At the ωB97M-V//r2SCAN+rVV10 level, the reaction O-H* + Hf(OiPr)4 → O-Hf(OiPr)3* + iPrOH (first ligand exchange) on α-cristobalite SiO2(101) terminated by 4.9 non-geminal single silanol groups per nm² (surface supercell of 1.63 nm²) (remark: not checked against measurements) shows an adsorption energy before reaction (negative if bound) of -1.70 eV, a reaction energy (from the separated reactants to the separated products) of -1.44 eV, a reaction energy (from the separated reactants to the adsorbed products, before desorption) of -2.39 eV and a desorption energy of the gaseous product of 0.95 eV.
According to HSE06-D3(BJ)//r2SCAN+rVV10 with a CCSD(T) cluster correction, the reaction Si2H6(g) → SiH3* + SiH3* (dissociative adsorption) at the two atoms of one dimer (bare Si and bare Si) on otherwise Br-saturated Si(001)(2×1) (surface supercell of 2.36 nm²) (remark: not checked against measurements) has an adsorption energy before reaction (negative if bound) of -0.64 eV and a reaction energy (from the separated reactants to the product) of -2.66 eV.